First-principles data

formula, symmetry, method, formation energy [eV/atom]
Zn6Te2SSe3, C2, PBE+D3, -0.6